Computed values

When GdAuO3 (space group Pnma) is calculated with hybrid DFT (HSE06), the computed minimum vertical gap between the valence and conduction bands is 2.84 eV and the computed band gap with SOC is 2.74 eV.
We ran AMSET without the carriers' screening of phonons (r2SCAN's bands fitted to HSE06's, with spin-orbit coupling) on tetragonal thallium indium diselenide (temperature: 600, bands: hse06, carriers: electrons, doping: 19) and found that its Seebeck coefficient calculated with AMSET at 600 K and an electron concentration of 10¹⁹ cm⁻³ is -302 μV K⁻¹, its n-type PF_max at 600 K calculated with AMSET is 5.1 μW/(cm K²), its maximum n-type power factor along the best axis at 600 K (AMSET) is 9.0 μW/(cm K²), its AMSET n-type PF_best/PF_worst at 600 K and the optimal doping for the best axis is 2.8 and its peak n-type ZT at 600 K with an assumed lattice thermal conductivity is 0.20.
When C8 Cl4 Mo2 N1 O2 (space group No. 65) is calculated with DFT (r2SCAN), the smallest principal plasma frequency ħω_p is 0.23 eV, the middle principal plasma frequency normalised by the highest is 0.46, the flat-surface solar absorptance is 62 %, the T$_{vis}$ (daylight, 10 nm thick film) is 94 %, the plasmonic quality factor −ε$_1$/ε$_2$ at 633 nm is 0.00 and the R at 633 nm is 35 %.
When yttrium pyrogermanate (Y$_2$Ge$_2$O$_7$) (space group No. 227) (temperature: 300) is calculated with Boltzmann equation in PET-MAD, on a structure that the potential relaxed and DFT didn't, the average κ$_L$ at 300 K (MLIP, BTE) is 7.69 W/m·K, the lattice contribution to the thermal conductivity at 300 K, maximum over all directions (Boltzmann transport, machine-learnt potential) is 7.69 W/m·K, the lowest directional lattice thermal conductivity at 300 K from the Boltzmann transport equation with a machine-learning interatomic potential is 7.69 W/m·K, the MLIP-based Boltzmann-transport lattice thermal conductivity anisotropy (highest/lowest direction) at 300 K is 1.00, the κ$_L$,avg (300 K, isotopically pure, BTE, MLIP) is 7.72 W/m·K and the average fractional linewidth Γ/ω at T = 300 K from the phonon BTE with an ML potential is 1.90 %.
We ran DFT (r2SCAN) on Li2GeO3 (space group C2/m) and found that its E$_f$ is -2.13 eV/atom.
We ran DFT (r2SCAN) on A15 trivanadium silicide (space group No. 223) (remark: the magnetic order is undecided) and found that its highest magnetic moment on any atom is 0.18 Bohr magnetons, its magnetisation μ$_{0M}$ is 0.17 T, its Fermi-level spin polarization magnitude is 32 % and its energy change from FM to the most stable non-FM ordering is 4 meV per magnetic atom.
We ran r2SCAN+rVV10 on the Ca1 Cu2 Pb1 Sn1 Te4 (010) surface (space group No. 22) and found that its E$_{surf}$ is 0.40 J m-2.
When Al3 As4 In1 Se1 Zn1 (space group No. 160) is calculated with hybrid DFT (HSE06), the computed minimum vertical gap between the valence and conduction bands is 1.85 eV, the computed band gap with SOC is 1.72 eV, the crystal density is 4.40 g cm⁻³ and the ΔE vs. competing phases is 33 meV/atom.
When Mg3 O4 V1 (space group No. 13) is calculated with r2SCAN+U, the highest magnetic moment on any atom is 2.20 Bohr magnetons, the magnetisation μ$_{0M}$ is 0.00 T and the energy change from FM to the most stable non-FM ordering is -144 meV per magnetic atom.
We ran Boltzmann equation in PET-MAD, on a structure that the potential relaxed and DFT didn't on Ge1 Mg2 O6 Ti1 (space group No. 146) (temperature: 300) and found that its off-diagonal share of the lattice thermal conductivity at 300 K in an MLIP-based BTE calculation is 5.01 %, its MLIP-BTE ratio of four-phonon to total scattering for heat-conducting modes at T = 300 K is 3.2 %, its MLIP-BTE mean free path Λ$_{50}$ at 50% thermal conductivity accumulation at 300 K is 41.0 nm, its BTE-calculated a-axis lattice thermal conductivity κ$_L$ at T = 300 K using a machine learning potential (MLP) is 10.64 W/m·K, its κ$_L$ along b at 300 K (BTE, MLIP) is 10.64 W/m·K and its κ$_L$ along c at 300 K (MLIP-BTE) is 9.37 W/m·K.
When Cu2 Li1 Mn5 Te8 (space group No. 115) (double counting: fixed, bands: r2scan, kelvin: 600, wavelength: 5000) is calculated with r2SCAN+DMFT at 600 K with no U on the anions and a fixed double counting, paramagnetic, from the conductivity under 0.5 eV, the effective plasma frequency ω$_p$ from the DMFT optical spectral weight below 0.5 eV is 2.34 eV.
When Al3 O2 Sc9 (space group No. 164) is calculated with r2SCAN, Reuss's bound at 300 K, the r2SCAN-calculated K$_{Reuss}$ at 300 K is 87.7 GPa.
We ran r2SCAN+D4 on tungsten sulfoselenide (WSeS) (space group No. 164) and found that its net magnetic moment μ is 0.00 Bohr magnetons per atom.
We ran DFT (r2SCAN) on the Al1 O6 Rh1 Sr2 (112) surface (space group No. 8) and found that its E$_{surf}$ is 1.22 J m-2.
We ran DFT (r2SCAN) on Sc3O2S2 (space group R-3m) and found that its average volume per atom is 14.8 Å³ per atom.
We ran hybrid DFT (HSE06) on Mg5 N8 Ta2 Zr1 (space group No. 12) and found that its computed energy band gap is 1.47 eV.